First-principles data

At the PBEsol level, an AgBi<sub>2</sub>Se<sub>3</sub>Cl(010) slab (space group P2<sub>1</sub>/m, #11) (film 8.2 angstroms in thickness) shows a calculated direct band gap of 0.835 eV.

According to Stillinger-Weber (force field), Zn<sub>5</sub>S<sub>2</sub>Te<sub>3</sub> (space group I-4m2, #119) has a bulk modulus B of 77 GPa.